Simulation summary

With r²SCAN, we obtain for an In atom (bonded to 5 O; 3.15 Å from the defect) at an O vacancy holding two H (charge +2; as one H on metal and a hydroxyl; the missing O was bonded to 4 Zn; nearest metals Zn at 1.9 Å, Zn at 1.9 Å, Zn at 2.1 Å, Zn at 3.2 Å and Zn at 3.4 Å) in a-InZnO (In:Zn = 1:3) (remark: not checked against measurements; a learned potential made the glass; without the cell's charged background, about 0.2 eV higher per unit of positive charge; with the core hole its sign may differ) an initial-state In 1s binding-energy shift (relative to its element's mean in the defect-free film) of 0.08 eV and an initial-state In 1s binding-energy shift (relative to the same atom without the defect) of 0.17 eV.